DFT results

formula & space group & theory & result \\
\hline
Ba2SiO2S2 & P2_1/m & r2SCAN shifted to the HSE06 gap & refractive index in the long-wavelength limit 1.97; electronic contribution to the dielectric constant 3.90; 589 nm refractive index 2.02; optical birefringence (λ → ∞) 0.073; refractive-index anisotropy at 589 nm 0.081; Abbe number 30 \\
Ni2InGeO6 & P1 & r2SCAN+U & modulus of the germanium nuclear quadrupole coupling e²Qq/h 20.3 MHz; highest pure quadrupole resonance frequency of germanium 3.34 MHz \\
Pd2AgBi & Fm-3m & DFT-r2SCAN & reflectance at 450 nm 51 %; reflectance at 550 nm 43 %; reflectance at 633 nm 38 %; reflectance at 650 nm 38 % \\
RhZn3 & Pmmn & DFT-r2SCAN & ε_1 at 633 nm -3.0; ε″(633 nm) 18 \\